Calculated properties

We ran AM05+SOC on Pt3Ni4Cu (space group I4/mmm) and found that its total magnetic moment per atom is 0.32 μ_B/atom.
We ran vdW-DF3-opt1 on LiIrSn2O6 (space group R3, no. 146) and found that its DOS near EF (about ±0.2 eV) is 0.374 states/eV per atom.
We ran r2SCAN on Sc2In2Al3N7 (space group Cm, no. 8) (-0.8% strain applied along the [010] axis) (remark: doubtful) and found that its hole effective mass mh* harmonically averaged over directions is 1.117 m_e.
We ran r2SCAN on TiCoCuZn (space group F-43m, no. 216) and found that its elastic stiffness coefficient c12 is 127.2 GPa, its elastic stiffness coefficient c44 is 116.2 GPa, its largest atomic spin magnetic moment is 1.566 μB, its νH is 0.298, its longitudinal wave speed cL in a polycrystal is 5.625 km s⁻¹ and its transverse sound velocity vt of the polycrystalline aggregate is 3.018 km s⁻¹.
When CuAuNiSn2 (space group P3m1) is calculated with PBEsol, the V/N is 17.4 Å³ per atom.
When Ti3S3SeTe2 (space group Cm) is calculated with TM (remark: doubtful: it includes the strain energy of another functional's geometry), the ΔHf is -1.04 eV atom⁻¹.
When Ga2SSeTe (space group Cm, no. 8) is calculated with SevenNet-l3i5 (machine-learned potential), the ΔHf is -0.49 eV atom⁻¹.
When HfTaSnTe6 (space group P3m1) (+3% uniaxial strain along [11-20]) is calculated with r2SCAN+D3(BJ), the average strain perpendicular to the loading direction is -0.782 %.
We ran r2SCAN on HfZr2Pt2NiAl3 (space group Amm2, no. 38) and found that its length of lattice vector a is 3.547 Å, its b lattice parameter is 12.20 Å, its cell length c is 7.075 Å, its calculated density is 9.663 g cm⁻³ and its mean NN distance is 2.632 Å.
When Ti2VSnSe8 (space group P3m1, no. 156) (keeping the W2VSnSe8 lattice) is calculated with r2SCAN+rVV10, the DOS near EF (about ±0.4 eV) is 0.346 states/eV per atom, the spin polarization P close to the Fermi level is 39.65 % and the largest atomic spin magnetic moment is 1.394 μB.
When AuSn2Bi (space group R-3m, no. 166) is calculated with PBEsol, the V/N is 27.1 Å³ per atom.
We ran MACE-MPA-0+D3(BJ) (machine-learned potential) on Cs4BiPO5 (space group Cm, no. 8) (remark: without LO-TO splitting) and found that its maximum zone-center phonon frequency (no LO-TO splitting) is 838 1/cm.
We ran r2SCAN on Ti4Nb4Ta4CoCu3 (space group P-43m, no. 215) and found that its total magnetic moment per atom is 0.06 μ_B/atom.
When Ti2Nb4Ni9 (space group P-1, no. 2) is calculated with MACE-MPA-0 (machine-learned potential), the frequency of the lowest Γ-point optical mode (negative values denote imaginary frequencies) is 86.22 1/cm.
We ran HSE06 on MgHgSn2Sb4 (space group I-4, no. 82) and found that its ΔHf is -0.12 eV atom⁻¹.
When PtSe2 (platinum diselenide) (space group Pa-3, no. 205) is calculated with rev-vdW-DF2, the ΔHf is -0.21 eV atom⁻¹.
We ran r2SCAN on Sn5CdSe6 (space group C2/m, no. 12) (keeping the Sn5GeSe6 lattice) and found that its mean NN distance is 2.909 Å and its mean distance between the cadmium site and the 6 closest atoms is 2.890 Å.
When BiSe2 (bismuth diselenide) (space group P-1, no. 2) is calculated with HSE06+D3(BJ), the theoretical electronic band gap is 0.96 eV.
We ran PBEsol on SrLi2Cu (space group Cmcm, no. 63) and found that its B0 is 23 GPa.
We ran HSE06 on CsAlTe2 (space group Immm, no. 71) (8 GPa) and found that its V/N is 30.9 Å³ per atom.
When NbRh2Al6 (space group Fmmm, no. 69) is calculated with PBEsol, the ΔHf is -0.53 eV atom⁻¹.
We ran PBEsol on Ta3Zr2CN4 (space group P3m1) and found that its elastic stiffness coefficient c33 is 750.0 GPa, its elastic stiffness coefficient c44 is 130.4 GPa, its νH is 0.249, its longitudinal wave speed cL in a polycrystal is 6.729 km s⁻¹, its transverse sound velocity vt of the polycrystalline aggregate is 3.889 km s⁻¹ and its Debye characteristic temperature from elastic data is 572.9 K.
When Ti2NbN3 (space group Immm, no. 71) ((010) plane strained biaxially by -3%, remaining dimensions unchanged) is calculated with optB88-vdW, the DOS near EF (about ±0.2 eV) is 0.418 states/eV per atom, the strain energy is 46.90 meV per atom and the mean in-plane stress (negative in compression) is -27.09 GPa.
We ran G0W0+BSE on NaYAg2Cl6 (space group R3, no. 146) (6 GPa) and found that its binding energy Eb of the lowest-energy direct exciton is 0.843 eV and its refractive index n at 589 nm with electron-hole interaction is 1.864.